First-principles data

[r²SCAN] In4Ga3P2As5 [R3m]: lowest zone-center optical phonon frequency (negative if imaginary) = 29.46 cm^-1, average κL at 300 K = 14.75 W/m·K, lattice contribution to the thermal conductivity normal to the c axis at 300 K = 15.75 W/m·K, κL,c(300 K) = 12.77 W/m·K, lattice thermal conductivity (κxx + κyy + κzz)/3 at 300 K with one isotope per element = 14.84 W/m·K